DFT results

## an isolated pair of neutral Li and Kr atoms, lowest electronic state found, head-on collision, by centre-of-mass energy
scalar-relativistic PBE0 results
remark: not checked against measurements
distance of closest approach r0 at E = 1000 eV: 0.2914 Å
distance of closest approach r0 at E = 3000 eV: 0.1701 Å